First-principles data

Task: estimate the rVV10 result for trigonal Sn₃S₂Se₄ (P3m1) (+1% uniaxial strain along [0001]).
Answer: elastic strain energy 0.213 meV/atom and σ_uniaxial (tensile > 0) 0.260 GPa